Simulation summary

Formula & System & Functional & Remark & Result \\
\hline
amorphous HfO2 with 6.7 OH per nm² & reaction O-H* + HfCpCl3 → O-Hf(C5H5)Cl2* + HCl (HfCpCl3 = trichloro(cyclopentadienyl)hafnium) at a full inhibitor layer of acetic acid (bound by AcOH + OH* → C2H3O2* + H2O; 6.7 per nm²), less one molecule per cell,, 1.19 nm² cell, gas at 10 Pa & transition-state theory on optB88-vdW//r2SCAN+rVV10 & not checked against measurements; a surface atom is drawn up, over an unknown barrier; from a constrained structure, not a true saddle; one patch of a glass that a learned potential made; with estimated vibrations & decadic logarithm of the rate coefficient in s⁻¹ for reaction out of the adsorbed state at 250 °C -10.6 \\
OH-terminated amorphous SiO2 (4.1 OH nm⁻²) & reaction [C6H5O]* + MoCl5 → Cl* + [C6H5O]MoCl4 at a full inhibitor layer of phenol (bound by phenol + OH* → C6H5O* + H2O; 4.1 per nm²), supercell area 1.45 nm², p_gas = 10 Pa & transition-state theory on HSE06-D3(BJ)//r2SCAN+rVV10 & not checked against measurements; one patch of a glass that a learned potential made; the slab has a lower form; with estimated vibrations & Arrhenius Ea of the reaction from the adsorbed state at 400 °C 2.83 eV; decadic logarithm of the rate coefficient in s⁻¹ for reaction out of the adsorbed state at 400 °C -9.0; log kb (base 10, backward reaction, s⁻¹) at 400 °C -2.0; log10 of the reaction probability at 400 °C -20.8 \\